[r²SCAN+rVV10] Hf3RhCo2Al3 (P-62m), (10-10) surface, 5.9 Å film: surface energy = 2.65 J/m2
[PBEsol] MgSrBaAs2 (1 0 0) (Cmc2_1, no. 36), 9.0 Å thick: ionization energy = 3.50 eV